Nb3Ir [Pm-3n], Cu substituting for Ir, 1 in 8; DFT-HSE06; density of states within about 0.4 eV of the Fermi level 0.555 states/eV per atom
cubic Cu6O8Sc [Fm-3m], neutral interstitial Sc, simulation box of 30 atoms; DFT-PBEsol; density of states within about 0.4 eV of the Fermi level 0.434 states/eV per atom
tetragonal AlCu2 [I4_1/amd]; WC; density of states within about 0.4 eV of the Fermi level 0.245 states/eV per atom
rhombohedral Ba3Cu2Pt7 [R-3m], neutral Ba vacancy defect (20-fold site), simulation box of 36 atoms; vdW-DF2; density of states within about 0.4 eV of the Fermi level 0.456 states/eV per atom
tetragonal Ir2PdZr [P4/mmm]; DFT-PBEsol; density of states within about 0.4 eV of the Fermi level 0.676 states/eV per atom
SnCd4SeTe4 [Fmmm]; DFT-PBEsol; density of states within about 0.4 eV of the Fermi level 0.303 states/eV per atom
PdAu2Sn2 [C2/c], neutral Sn-on-Pd antisite, 30-atom cell; HSE12s; density of states within about 0.4 eV of the Fermi level 0.303 states/eV per atom
tetragonal Ga5RhSc [P4/mmm], Au atom occupying a Rh lattice site, 1 out of 4; r2SCAN+rVV10; density of states within about 0.4 eV of the Fermi level 0.288 states/eV per atom
ZrMnFeP2 [I-4m2], Hf substituting for Zr, 1 in 5; r2SCAN+SOC; density of states within about 0.4 eV of the Fermi level 0.526 states/eV per atom
tetragonal Ga2Rh3V [P4/mmm], Cd atom occupying a Ga lattice site, 1 out of 8; HSEsol; density of states within about 0.4 eV of the Fermi level 0.410 states/eV per atom
Ge2SbS3 [P-1], Te substituting for Sb, 1 in 6; r2SCAN+rVV10; density of states within about 0.4 eV of the Fermi level 0.173 states/eV per atom
hexagonal TaW4Zr [P6_3mc]; DFT-HSE06; density of states within about 0.4 eV of the Fermi level 0.410 states/eV per atom; energy of mixing from TaW2 and ZrW2 in the P63/mmc structure -15.48 meV/atom
tetragonal AlAuTi [I4mm], Pb atom occupying an Al lattice site, 1 out of 9; DFT-HSE06; density of states within about 0.4 eV of the Fermi level 0.381 states/eV per atom
monoclinic CuGa2Sc2 [C2/m]; DFT (LDA); density of states within about 0.4 eV of the Fermi level 0.727 states/eV per atom
triclinic Mo3Se3Te5Ti [P1], S atom occupying a Se lattice site (next to 1 Mo and 2 Ti), 1 out of 6; r2SCAN+rVV10; density of states within about 0.4 eV of the Fermi level 0.425 states/eV per atom
D022 NbPd3 [I4/mmm], Cr substituting for Pd (site 2 of 2), 1 in 27; DFT-r2SCAN; density of states within about 0.4 eV of the Fermi level 0.504 states/eV per atom; spin polarisation near the Fermi level -7.79 %; net spin moment of the cell 3.918 μB; largest spin moment on one atom 3.523 μB